Calculated properties

- interstitial O2 molecule in a-InGaZnO of composition In:Ga:Zn = 1:4:1, charge 0, as a triplet O2 molecule, with O bonded to Zn at 2.37 Å, and O bonded to Zn at 2.50 Å: r2SCAN (remark: a learned potential made the glass) O–O bond length 1.213 Å, highest harmonic vibrational frequency of the defect atoms (host fixed) 1515 1/cm, mean q_Bader of that O -0.07 e
- O interstitial in an amorphous In-Zn mixed oxide (In:Zn = 1:2 by moles of metal), charge 0, as a peroxide ion, with O bonded to Zn at 1.99 Å, In at 2.13 Å, Zn at 2.45 Å, and O bonded to Zn at 2.08 Å, In at 2.30 Å, In at 2.31 Å: r2SCAN (remark: a learned potential made the glass) O–O bond length 1.473 Å, highest harmonic vibrational frequency of the defect atoms (host fixed) 880 1/cm, mean q_Bader of that O -0.71 e
- O2 interstitial in amorphous In-Ga oxide with a cation ratio of In:Ga = 1:1, charge -2, as a peroxide ion, with O bonded to Ga at 2.00 Å, In at 2.19 Å, and O bonded to In at 2.22 Å, In at 2.34 Å, In at 2.40 Å: r2SCAN (remark: a learned potential made the glass) O–O bond length 1.462 Å, highest harmonic vibrational frequency of the defect atoms (host fixed) 921 1/cm, mean q_Bader of that O -0.71 e
- hole-induced peroxide defect (self-trapped holes, net charge +2) in amorphous In-Ga-Zn oxide of atomic ratio In:Ga:Zn = 1:3:2, charge +2, as a peroxide ion, with O bonded to Zn at 1.94 Å, Zn at 2.00 Å, and O bonded to Ga at 1.87 Å, Zn at 2.03 Å: r2SCAN (remark: a learned potential made the glass; the holes would rather be in the valence band) O–O bond length 1.496 Å, highest harmonic vibrational frequency of the defect atoms (host fixed) 846 1/cm, mean q_Bader of that O -0.70 e
- O interstitial in an amorphous In-Zn mixed oxide (In:Zn = 5:1 by moles of metal), charge 0, as a peroxide ion, with O bonded to In at 2.26 Å, In at 2.33 Å, and O bonded to Zn at 2.06 Å, In at 2.29 Å, In at 2.36 Å: r2SCAN (remark: a learned potential made the glass) O–O bond length 1.488 Å, highest harmonic vibrational frequency of the defect atoms (host fixed) 829 1/cm, mean q_Bader of that O -0.71 e
- interstitial O in amorphous In-Ga-Zn oxide (In:Ga:Zn = 3:1:2), charge 0, as a peroxide ion, with O bonded to In at 2.15 Å, In at 2.17 Å, and O bonded to Zn at 2.00 Å, In at 2.26 Å: r2SCAN (remark: a learned potential made the glass) O–O bond length 1.483 Å, highest harmonic vibrational frequency of the defect atoms (host fixed) 890 1/cm, mean q_Bader of that O -0.71 e
- self-trapped holes (a peroxide at charge +2) in amorphous In-Ga oxide (In:Ga = 1:2), charge +2, as a peroxide ion, with O bonded to In at 2.22 Å, In at 2.32 Å, and O bonded to Ga at 2.13 Å, In at 2.15 Å, In at 2.53 Å: r2SCAN (remark: a learned potential made the glass) O–O bond length 1.474 Å, highest harmonic vibrational frequency of the defect atoms (host fixed) 883 1/cm, mean q_Bader of that O -0.71 e
- interstitial O2 molecule in a-InGaZnO of composition In:Ga:Zn = 1:2:1, charge 0, as a triplet O2 molecule, with O bonded to no metal, and O bonded to no metal: r2SCAN (remark: a learned potential made the glass) O–O bond length 1.213 Å, highest harmonic vibrational frequency of the defect atoms (host fixed) 1528 1/cm, mean q_Bader of that O -0.07 e
- interstitial O2 molecule in a-InGaZnO of composition In:Ga:Zn = 2:1:2, charge -2, as a peroxide ion, with O bonded to Zn at 2.14 Å, In at 2.28 Å, In at 2.62 Å, and O bonded to Zn at 1.96 Å, Ga at 2.06 Å: r2SCAN (remark: a learned potential made the glass; in a larger cell the conduction band may take its electrons) O–O bond length 1.484 Å, highest harmonic vibrational frequency of the defect atoms (host fixed) 866 1/cm, mean q_Bader of that O -0.69 e
- an interstitial O2 molecule in amorphous Ga-Zn oxide (Ga:Zn = 5:1), charge -1, as a superoxide ion, with O bonded to Ga at 2.17 Å, Zn at 2.29 Å, and O bonded to Ga at 2.07 Å: r2SCAN (remark: a learned potential made the glass) O–O bond length 1.330 Å, highest harmonic vibrational frequency of the defect atoms (host fixed) 1161 1/cm, mean q_Bader of that O -0.42 e
- hole-induced peroxide defect (self-trapped holes, net charge +2) in amorphous In-Ga-Zn oxide of atomic ratio In:Ga:Zn = 4:1:1, charge +2, as a peroxide ion, with O bonded to Zn at 1.96 Å, Zn at 2.02 Å, and O bonded to Zn at 1.98 Å, In at 2.19 Å: r2SCAN (remark: a learned potential made the glass) O–O bond length 1.500 Å, highest harmonic vibrational frequency of the defect atoms (host fixed) 853 1/cm, mean q_Bader of that O -0.71 e
- interstitially incorporated O2 molecule in underdense amorphous InGaZnO4 (density 4.75 g cm⁻³), charge -2, as a peroxide ion, with O bonded to Zn at 1.98 Å, In at 2.26 Å, and O bonded to Ga at 2.08 Å, In at 2.35 Å: r2SCAN (remark: a learned potential made the glass) O–O bond length 1.492 Å, highest harmonic vibrational frequency of the defect atoms (host fixed) 844 1/cm, mean q_Bader of that O -0.70 e
- interstitial O2 molecule in a-InGaZnO of composition In:Ga:Zn = 1:1:2, charge 0, as a triplet O2 molecule, with O bonded to no metal, and O bonded to no metal: r2SCAN (remark: a learned potential made the glass) O–O bond length 1.216 Å, highest harmonic vibrational frequency of the defect atoms (host fixed) 1494 1/cm, mean q_Bader of that O -0.07 e
- interstitial O in amorphous Ga-Zn oxide (Ga:Zn = 2:1), charge 0, as a peroxide ion, with O bonded to Zn at 1.94 Å, Ga at 2.20 Å, and O bonded to Ga at 1.90 Å, Zn at 2.00 Å: r2SCAN (remark: a learned potential made the glass) O–O bond length 1.488 Å, highest harmonic vibrational frequency of the defect atoms (host fixed) 880 1/cm, mean q_Bader of that O -0.71 e
- interstitial O in amorphous In-Ga-Zn oxide (In:Ga:Zn = 2:1:3), charge 0, as a peroxide ion, with O bonded to Zn at 1.90 Å, Zn at 2.05 Å, and O bonded to Zn at 2.08 Å, Zn at 2.12 Å, In at 2.14 Å: r2SCAN (remark: a learned potential made the glass) O–O bond length 1.474 Å, highest harmonic vibrational frequency of the defect atoms (host fixed) 889 1/cm, mean q_Bader of that O -0.70 e
- O interstitial in an amorphous In-Ga mixed oxide (In:Ga = 1:5 by moles of metal), charge 0, as a peroxide ion, with O bonded to Ga at 1.95 Å, Ga at 1.98 Å, and O bonded to Ga at 1.92 Å, In at 2.58 Å: r2SCAN (remark: a learned potential made the glass) O–O bond length 1.452 Å, highest harmonic vibrational frequency of the defect atoms (host fixed) 950 1/cm, mean q_Bader of that O -0.70 e